DFT results

F-43m GaAs(111)B on R-3m GaGeTe(0001) by r2SCAN+rVV10 -> work of separation per unit area 0.362 J/m², shortest interfacial contact distance 2.72 angstrom, interface dipole 0.895 eV
tetragonal lithium hydroxide (001)/orthorhombic GeAsSe(001) junction by r2SCAN+rVV10 -> work of separation per unit area 0.258 J/m², shortest interfacial contact distance 2.76 angstrom, interface dipole -0.624 eV
rutile ruthenium dioxide (100)/cubic aluminum antimonide (110) interface by r2SCAN+rVV10 with HSE06 band edges (remark: this method failed a lab check: a barrier's change between two metals on one substrate) -> φBn 0.972 eV, φBp 0.582 eV
Fm-3m KF(100) on P21/m ZrS3(001) by r2SCAN+rVV10 with HSE06 band edges -> barrier height for holes going from KF to ZrS₃ -1.22 eV, barrier height for electrons going from ZrS₃ to KF 5.22 eV